| Formula | Symmetry | Theory | Calculated VBM–CBM gap [eV] |
|---|---|---|---|
| TaAg3S2Te2 | C2 | DFT-LDA | 0.42 |
| SrGeP2O8 | C2/m | DFT (PBEsol) | 4.33 |